{"compound": "tetragonal AuNb8", "space_group": "No. 139", "method": "PET-OMat-S (machine-learned potential)", "remark": "without LO-TO splitting", "highest-frequency Γ mode without LO–TO splitting [1/cm]": 217}